Calculated properties

crystal & symmetry & theory & result \\
\hline
Cu1 O7 Y4 & C2/m, #12 & r²SCAN+rVV10 & V/N 12.7 Å3/atom \\
P1 W1 & I4$_{1}$md, #109 & LDA & N(E) within ~0.2 eV of E$_{F}$ 0.545 states/eV per atom; avg. Fermi velocity v$_{F}$ 4.690 10⁵ m/s \\